At the r²SCAN level, LuCoAl (space group Amm2, No. 38) shows a relative volume expansion due to spin polarization of 2.58 % and a degree of lattice deformation between the magnetic and nonmagnetic structures of 1.24 %.